We ran r2SCAN meta-GGA on the (110) surface of La5As4S [I4/mmm] (9.1 Å film) and found that its work function is 3.0 eV.

We ran DFT (PBEsol) on a (100)-oriented Ag7Cu2 surface [C2/m, monoclinic] (17.3-Å-thick slab) and found that its work function is 4.4 eV.

We ran r²SCAN+SOC on a (110)-oriented Ag4Zn2Ga5 surface [C2/m, monoclinic] (8.7-Å-thick slab) and found that its work function is 4.2 eV.

When a (001)-oriented Cr3C surface [Pnma, orthorhombic] (4.5-Å-thick slab) is calculated with HSE06 hybrid DFT, the work function is 4.7 eV.

When a (11-20)-oriented Ti3TaIn2C2 surface [P3m1, trigonal] (7.8-Å-thick slab) is calculated with r2SCAN meta-GGA, the work function is 3.5 eV.

When a (010)-oriented SrMgAgAl2 surface [Imm2, orthorhombic] (9.0-Å-thick slab) is calculated with r2SCAN meta-GGA, the work function is 3.3 eV.

We ran r2SCAN meta-GGA on the (100) surface of TiPt8 [I4/mmm] (4.1 Å film) and found that its work function is 5.3 eV.

When a (10-10)-oriented MgTiN2 surface [R-3m, rhombohedral] (5.2-Å-thick slab) is calculated with r2SCAN meta-GGA, the work function is 3.7 eV.

We ran r²SCAN+SOC on a (11-20)-oriented Hf2ZrC2N surface [P3m1, trigonal] (4.9-Å-thick slab) and found that its work function is 3.4 eV.

When the (110) surface of ScPd5Zn4 [P4/mmm] (6.7 Å film) is calculated with HSE06 hybrid DFT, the work function is 4.4 eV.

When a (001)-oriented WPd4 surface [I4/m, tetragonal] (9.6-Å-thick slab) is calculated with DFT (PBEsol), the work function is 5.0 eV.

We ran r2SCAN meta-GGA on a (001)-oriented Ru2ZnO6 surface [P4_2/mnm, tetragonal] (9.1-Å-thick slab) and found that its work function is 5.6 eV.